First-principles data

r²SCAN run on AcCu₂Al₅ [Immm] finished: exothermicity of the reaction with Mg(s) = 0.00 eV per Mg atom, weight gain in the first step of magnesium uptake = 0.0 %
r²SCAN run on LiMg2Ga [Fm-3m] finished: exothermicity of the reaction with Mg(s) = 0.00 eV per Mg atom, weight gain in the first step of magnesium uptake = 0.0 %